Simulation summary

With r2SCAN+rVV10, we obtain for a surface Mo atom (bonded to 10 Mo, and to Cl of the adsorbate; level with the adsorbate-free surface's top heavy atom; one of 5 alike) beside reacted TaCl5 (split into Cl3Ta (on Mo) and 2 × Cl (on Mo)) on bare Mo(110) (coverage 0.89 per nm²) (remark: other products may be lower) a minimum Mo–Mo bond length of 2.66 Å, a longest Mo-Mo bond distance of 3.14 Å and a substrate–adsorbate bond distance d(Mo–Cl) of 2.53 Å.